DFT results

When cubic CaCu3Ga2Sb2O12 [Pn-3] is calculated with r2SCAN+U, the Cu 3d PDOS per atom integrated over occupied states is 9.2, the Cu 3d-band center vs. VBM (occupied states) is -3.19 eV, the Ga 4s PDOS per atom integrated over occupied states is 0.5, the Ga 4s-band center vs. VBM (occupied states) is -6.46 eV, the Ga 4p PDOS per atom integrated over occupied states is 0.8 and the Ga 4p-band center vs. VBM (occupied states) is -4.41 eV.
We ran DFT (r2SCAN) on tetragonal Ba2SrCaAg [P4/mmm] and found that its Ba 5p PDOS per atom integrated over occupied states is 6.0, its barycentre of the filled part of the Ba 5p band referenced to the Fermi energy is -14.62 eV, its Ag 4d PDOS per atom integrated over occupied states is 9.9 and its barycentre of the filled part of the Ag 4d band referenced to the Fermi energy is -5.41 eV.
We ran DFT (r2SCAN) on cubic Sr(AsF6)2 [Pm-3m] and found that its As 4s PDOS per atom integrated over occupied states is 0.6, its As 4s-band center vs. VBM (occupied states) is -8.62 eV, its As 4p PDOS per atom integrated over occupied states is 0.9, its As 4p-band center vs. VBM (occupied states) is -4.83 eV, its F 2p PDOS per atom integrated over occupied states is 5.6 and its F 2p-band center vs. VBM (occupied states) is -2.04 eV.
We ran r2SCAN+rVV10 on C11H16BrClNOPt [P-1] and found that its C 2p PDOS per atom integrated over occupied states is 2.9, its C 2p-band center vs. VBM (occupied states) is -5.20 eV, its O 2p PDOS per atom integrated over occupied states is 4.3, its O 2p-band center vs. VBM (occupied states) is -4.56 eV, its Br 4p PDOS per atom integrated over occupied states is 5.0 and its Br 4p-band center vs. VBM (occupied states) is -3.18 eV.
When tetragonal ZrTiAuIn [P4mm] is calculated with DFT (r2SCAN), the In 5s PDOS per atom integrated over occupied states is 1.1, the barycentre of the filled part of the In 5s band referenced to the Fermi energy is -6.20 eV, the In 5p PDOS per atom integrated over occupied states is 2.4 and the barycentre of the filled part of the In 5p band referenced to the Fermi energy is -2.97 eV.
When trigonal W2MoTe2Se4 [P3m1] is calculated with r2SCAN+rVV10, the Te 5p PDOS per atom integrated over occupied states is 4.1, the Te 5p-band center vs. VBM (occupied states) is -3.32 eV, the Se 4p PDOS per atom integrated over occupied states is 4.2 and the Se 4p-band center vs. VBM (occupied states) is -3.90 eV.
We ran DFT (r2SCAN) on rhombohedral Na2MgCdCl6 [R3] and found that its Cd 4d PDOS per atom integrated over occupied states is 10, its Cd 4d-band center vs. VBM (occupied states) is -6.36 eV, its Cl 3p PDOS per atom integrated over occupied states is 5.7 and its Cl 3p-band center vs. VBM (occupied states) is -1.08 eV.
When hexagonal Y8AuIn3 [P6_3mc] is calculated with DFT (r2SCAN), the In 5p PDOS per atom integrated over occupied states is 2.6 and the barycentre of the filled part of the In 5p band referenced to the Fermi energy is -1.87 eV.
We ran DFT (r2SCAN) on monoclinic Ba2LaNbO6 [C2/m] and found that its Nb 4d PDOS per atom integrated over occupied states is 2.5, its Nb 4d-band center vs. VBM (occupied states) is -2.99 eV, its O 2p PDOS per atom integrated over occupied states is 5.0 and its O 2p-band center vs. VBM (occupied states) is -1.46 eV.
We ran DFT (r2SCAN) on tetragonal Ca2Ni4GaSi3 [P-4m2] and found that its Ni 3d PDOS per atom integrated over occupied states is 8.9, its barycentre of the filled part of the Ni 3d band referenced to the Fermi energy is -2.21 eV, its Ga 4s PDOS per atom integrated over occupied states is 1.3, its barycentre of the filled part of the Ga 4s band referenced to the Fermi energy is -6.77 eV, its Ga 4p PDOS per atom integrated over occupied states is 2.5 and its barycentre of the filled part of the Ga 4p band referenced to the Fermi energy is -3.47 eV.
When cubic Hf3Ta3N [Fd-3m] is calculated with DFT (r2SCAN), the Hf 5d PDOS per atom integrated over occupied states is 2.8, the barycentre of the filled part of the Hf 5d band referenced to the Fermi energy is -1.92 eV, the Ta 5d PDOS per atom integrated over occupied states is 4.1, the barycentre of the filled part of the Ta 5d band referenced to the Fermi energy is -1.66 eV, the N 2p PDOS per atom integrated over occupied states is 4.1 and the barycentre of the filled part of the N 2p band referenced to the Fermi energy is -4.40 eV.
We ran DFT (r2SCAN) on Li2GaBS4 [I-4] and found that its Ga 4s PDOS per atom integrated over occupied states is 1.0, its Ga 4s-band center vs. VBM (occupied states) is -7.26 eV, its Ga 4p PDOS per atom integrated over occupied states is 1.7, its B 2p PDOS per atom integrated over occupied states is 2.3, its S 3p PDOS per atom integrated over occupied states is 4.7 and its S 3p-band center vs. VBM (occupied states) is -2.21 eV.
We ran DFT (r2SCAN) on tetragonal Sc2Pd9Au [P4/mmm] and found that its Sc 3d PDOS per atom integrated over occupied states is 1.7, its barycentre of the filled part of the Sc 3d band referenced to the Fermi energy is -2.63 eV, its Pd 4d PDOS per atom integrated over occupied states is 9.3, its barycentre of the filled part of the Pd 4d band referenced to the Fermi energy is -2.59 eV, its Au 5d PDOS per atom integrated over occupied states is 9.7 and its barycentre of the filled part of the Au 5d band referenced to the Fermi energy is -4.05 eV.
When orthorhombic LaNb2N3 [Immm] is calculated with DFT (r2SCAN), the N 2p PDOS per atom integrated over occupied states is 4.0 and the barycentre of the filled part of the N 2p band referenced to the Fermi energy is -4.81 eV.
We ran r2SCAN+rVV10 on tetragonal LiBaTe2 [P4/nmm] and found that its Ba 5p PDOS per atom integrated over occupied states is 6.0, its barycentre of the filled part of the Ba 5p band referenced to the Fermi energy is -14.47 eV, its Te 5s PDOS per atom integrated over occupied states is 1.9, its barycentre of the filled part of the Te 5s band referenced to the Fermi energy is -11.56 eV, its Te 5p PDOS per atom integrated over occupied states is 5.0 and its barycentre of the filled part of the Te 5p band referenced to the Fermi energy is -3.22 eV.
We ran r2SCAN+rVV10 on rhombohedral La2RhTe [R-3m] and found that its Te 5s PDOS per atom integrated over occupied states is 1.6, its barycentre of the filled part of the Te 5s band referenced to the Fermi energy is -11.44 eV, its Te 5p PDOS per atom integrated over occupied states is 4.4 and its barycentre of the filled part of the Te 5p band referenced to the Fermi energy is -3.14 eV.